| compound | space group | functional | zone efficiency of a planar lens at 532 nm [%] |
|---|---|---|---|
| LiLa3Y3Al3Te2Se12 | P3 | Meep, on r2SCAN+rVV10 with the gap of HSE06 | 78 |
| PbTi2SnW2O12 | Pc | Meep, on r2SCAN with the gap of HSE06 | 72 |
| cubic spinel zinc aluminum sulfide | - | Meep, on r2SCAN with the gap of HSE06 | 59 |
| lanthanum oxytelluride | I4/mmm | Meep, on r2SCAN+rVV10 with the gap of HSE06 | 68 |